First-principles data

[r2SCAN+rVV10 on r2SCAN geometries] rearranged form of amorphous Si3N4 with NH2 and NH, one impact of a neutral 25 eV Ne atom, incident along the normal, aimed at a point 0.1 Å from the highest Si atom, on a line that passes 0.60 Å from H 0.7 Å above the top and 0.66 Å from N at the top, slab at 0 K, at the moment of the greatest force on the projectile (remark: not checked against measurements; one trajectory, not a mean; a learned potential made the glass): potential energy change ΔE_pot from the resting slab and far-off projectile = 8.64 eV